the aqueous cleavage of the Hf-O bond of Hf(OSiH3)2(OH)-OSiH3 (a cluster model of a silicate of Hf) by HCl, 3 further explicit waters, etchant at 1 mol/L, its parts already together, a path on which the metal first binds the new group by r²SCAN-D4/SMD//B3LYP-D4 (remark: this method missed its lab check; the metal has fewer neighbors than in many solids, so may react far more easily than its film; the metal may hold too few waters; ωB97M-V's barriers on metals are below measured ones; forms with a further bridge, which can be much lower, were left out) → Gibbs energy barrier at 25 °C (largest rise from the reactants or any minimum reached first) 71.3 kJ/mol, log10 of the Eyring rate per bond in s⁻¹ (25 °C, 1 mol/L of preassociated etchant) 0.3
amorphous form of In₂O₃, O atom (neighbours In at 2.11 Å (which has 6 O), In at 2.11 Å (6 O), In at 2.27 Å (6 O), In at 2.64 Å (6 O)), defect-free, quenched sample 5, 1 eV broadening, energy scale calibrated to ZnO's measured peak by r²SCAN with half a core hole (remark: such values missed their lab check; a learned potential made the glass) → onset of the O K-edge absorption (where the cross-section reaches 0.25 Mb) 530.99 eV, centroid of the O K-edge absorption (over 528 to 548 eV) 538.07 eV, peak energy of the O K-edge absorption (1st of 3 peaks) 533.1 eV, peak energy of the O K-edge absorption (2nd of 3 peaks) 535.5 eV, peak energy of the O K-edge absorption (3rd of 3 peaks) 539.7 eV
wurtzite aluminum nitride, Si_Al–Vac_N center, charge -3, spin 1/2, about Cs symmetry, nucleus: N with 4 Al at 1.80 to 2.17 Å, 2.97 Å from the atom with the most spin by r²SCAN on HSE06 geometries (remark: in a test radical the isotropic part was over 25% off the all-electron value) → isotropic ¹⁴N hyperfine coupling a 7.86 MHz, axial ¹⁴N hyperfine coupling b (A∥ = a + 2b) 1.53 MHz
SiH₂I₂(ads) → SiHI₂(ads) + H(ads) on Si-terminated PtSi(011), axes b < a < c, at an Pt precoverage of 17.7 nm⁻², 1.58 nm² cell by rev-vdW-DF2 (remark: this method missed its lab check on clean surfaces' barriers; an adsorbed state may be short-lived; it may split as it lands; the saddle is mainly another motion than the bond's breaking) → activation barrier from the adsorbed reactant 0.02 eV